Computed values

1. 4H-silicon carbide, Cl-Si pair (Cl_C–Si_C), 4H polytype, charge +2, spin 1/2, on the hexagonal site of C and the quasi-cubic site of C, about Cs symmetry, nucleus: Si with 4 Si at 2.13 to 2.17 Å, part of the defect, 3.41 Å from the atom with the most spin: DD-PBE0 on HSE06 geometries (remark: the isotropic part lacks core polarization) isotropic ²⁹Si hyperfine coupling a 1.05 MHz, axial ²⁹Si hyperfine coupling b (A∥ = a + 2b) -0.16 MHz
2. sinoite (disilicon dinitride oxide), substitutional vanadium on the Si site, charge -1, spin 1, about C1 symmetry, nucleus: Si with 1 O at 1.64 Å and 3 N at 1.67 to 1.74 Å, 3.0 Å from the atom with the most spin, mean of 2 alike: PBEsol on HSE06 geometries (remark: the isotropic part lacks core polarization) isotropic ²⁹Si hyperfine coupling a -17.1 MHz, axial ²⁹Si hyperfine coupling b (A∥ = a + 2b) -0.76 MHz
3. alpha-alumina, La-Si pair (La_Al–Si_Al), charge 0, spin 1/2, about C1 symmetry, nucleus: Si with 3 O at 1.69 to 1.72 Å, part of the defect and with the most spin: r2SCAN on HSE06 geometries (remark: this charge is never the stable one; the isotropic part lacks core polarization) isotropic ²⁹Si hyperfine coupling a -2097 MHz, axial ²⁹Si hyperfine coupling b (A∥ = a + 2b) -50.2 MHz
4. diamond cubic silicon, Au-Sb pair (Au_Si–Sb_Si), charge -1, spin 1/2, about Cs symmetry, nucleus: Si with 4 Si at 2.34 to 2.36 Å, 5.82 Å from the atom with the most spin, mean of 2 alike: PBEsol on HSE06 geometries (remark: the isotropic part lacks core polarization) isotropic ²⁹Si hyperfine coupling a -9.78 MHz, axial ²⁹Si hyperfine coupling b (A∥ = a + 2b) -2.01 MHz
5. β-silicon nitride in P63/m, #176, C-Mg pair (C_Si–Mg_Si), charge -1, spin 1/2, about C1 symmetry, nucleus: Si with 4 N at 1.70 to 1.75 Å, 1.7 Å from the atom with the most spin: DD-PBE0 on HSE06 geometries (remark: the isotropic part lacks core polarization) isotropic ²⁹Si hyperfine coupling a 27.1 MHz, axial ²⁹Si hyperfine coupling b (A∥ = a + 2b) -0.96 MHz
6. zinc-blende SiGe in F-43m, interstitial vanadium (V, which isn't a vacancy), an ordered alloy, charge 0, spin 1/2, about C3v symmetry, nucleus: Si with 4 Ge at 2.39 to 2.40 Å, 4.6 Å from the atom with the most spin, mean of 6 alike: r2SCAN on HSE06 geometries (remark: the ground state is unsure; the isotropic part lacks core polarization) isotropic ²⁹Si hyperfine coupling a 10.8 MHz, axial ²⁹Si hyperfine coupling b (A∥ = a + 2b) 0.27 MHz
7. zircon-type hafnium silicate, Si-H pair (Si_Hf–H_i), charge +2, spin 1/2, about C1 symmetry, nucleus: Si with 4 O at 1.58 to 1.67 Å, 1.67 Å from the atom with the most spin: HSE06 (remark: the isotropic part lacks core polarization) isotropic ²⁹Si hyperfine coupling a 27.1 MHz, axial ²⁹Si hyperfine coupling b (A∥ = a + 2b) -0.76 MHz
8. quartz (silica) in P3221, #154, C-K pair (C_O–K_i), charge +1, spin 1, about C1 symmetry, nucleus: Si with 4 O at 1.61 to 1.62 Å, 4.32 Å from the atom with the most spin: PBEsol on HSE06 geometries (remark: the isotropic part lacks core polarization) isotropic ²⁹Si hyperfine coupling a -4.83 MHz, axial ²⁹Si hyperfine coupling b (A∥ = a + 2b) -0.49 MHz